Calculated properties

- Ru–CH₃CH bond cleavage in adsorbed Ru(CH₃CH), giving Ru* + CH₃CH*, on Ru(101̄5): RPBE//rev-vdW-DF2 E_a from the adsorbed reactant 0.78 eV
- Mo–CH₃ bond cleavage in adsorbed Mo(CH₃), giving Mo* + CH₃*, on Mo(110): r2SCAN+rVV10//rev-vdW-DF2 (remark: the same calculation in rev-vdW-DF2 missed its lab check) E_a from the adsorbed reactant 0.03 eV